DFT results

compound, symmetry, method, result
Ca3 F2 Nb4 O12, "R-3m, No. 166", HSE06, "theoretical smallest direct band-gap energy Eg,dir 4.61 eV; ρ_calc 4.26 g/cm^3; energy relative to competing phases 31 meV/atom"
Sc3GeSe2, Immm, r2SCAN, "r2SCAN resistivity of a square wire of width 8 nm at room temperature, including any spin-orbit correction 30.0 μΩ·cm; electron Drude lifetime τD at room temperature from r2SCAN, with spin–orbit correction if any 16.0 fs; r2SCAN Ziman electron-phonon resistivity at 77 K, SOC-corrected where applicable 2.28 μΩ·cm; plasma energy ħω_p (r2SCAN) 3.95 eV; temperature coefficient of the phonon-limited resistivity at room temperature (r2SCAN, with any spin-orbit correction) 0.379 % per K; resistivity anisotropy ρ_max/ρ_min (r2SCAN, with any spin-orbit correction) 1.22"
As1 Cr1 La1 O6, "Cc, No. 9", r2SCAN+U, E_form -2.42 eV atom⁻¹
Hg1 Pt2 Te3, "P-3m1, No. 164", r2SCAN+rVV10, ρ_calc 10.93 g/cm^3; energy relative to competing phases -32 meV/atom; cohesive energy 3.81 eV atom⁻¹; density of states at the Fermi level 0.20 per eV per atom
ordered Hf0.5Zr0.5O2, "P21/c, No. 14", r2SCAN+rVV10, shear elastic modulus 103 GPa; E-modulus 268 GPa
LaCoNi4, Cmmm, r2SCAN, highest magnetic moment on any atom 1.92 μB; saturation magnetization 0.44 T; absolute spin polarisation at the Fermi level 58 %; E(lowest non-FM order) − E(FM) 26 meV per magnetic atom
Be1 Hg1 Se2, "I-42d, No. 122", "PBEsol, with HSE06's band energies", "acoustic phonon contribution to electron resistivity (to the nearest 5%) 0.00 %; electron momentum relaxation time 40 fs; electron mobility along the highest-mobility axis (full matrix elements) 470 cm2/V·s; n-type Seebeck coefficient magnitude predicted by that model for 10¹⁸ carriers/cm³ 250 uV/K; DOS effective mass m*d of electrons with HSE06 band energies 0.16 m0; electron mobility perpendicular to the c axis in a tetragonal, trigonal or hexagonal crystal 470 cm2/V·s"
Y4TeS2, R-3m, r2SCAN+rVV10, shear elastic modulus 41 GPa; E-modulus 104 GPa